Computed values

BN (F-43m), O on N's site next to Si on B's site, charge +1, spin 1/2, about Cs symmetry, nucleus: B with 4 N at 1.56 to 1.58 Å, 2.44 Å from the atom with the most spin by PBEsol on HSE06 geometries (remark: this charge is never the stable one) → ¹¹B Fermi contact term A_iso 4.46 MHz, ¹¹B anisotropic hyperfine constant b (A∥ = a + 2b) 0.47 MHz, e²qQ/h for ¹¹B 0.25 MHz, spin-up minus spin-down electron count in the atom's Voronoi cell 0.006 electrons
hexagonal GaN, calcium–boron complex (Ca_Ga–B_Ga), charge 0, spin 1/2, about Cs symmetry, nucleus: B with 3 N at 1.45 to 1.54 Å, part of the defect, 2.9 Å from the atom with the most spin by PBEsol on HSE06 geometries → ¹¹B Fermi contact term A_iso 0.75 MHz, ¹¹B anisotropic hyperfine constant b (A∥ = a + 2b) 0.56 MHz, e²qQ/h for ¹¹B 3.09 MHz, spin-up minus spin-down electron count in the atom's Voronoi cell 0.001 electrons
2H-AlN, boron–boron complex (B_Al–B_Al), charge +1, spin 1/2, about C1 symmetry, nucleus: B with 3 N at 1.52 Å, part of the defect, 2.84 Å from the atom with the most spin by PBEsol on HSE06 geometries → ¹¹B Fermi contact term A_iso 1.39 MHz, ¹¹B anisotropic hyperfine constant b (A∥ = a + 2b) 0.70 MHz, e²qQ/h for ¹¹B 3.45 MHz, spin-up minus spin-down electron count in the atom's Voronoi cell 0.005 electrons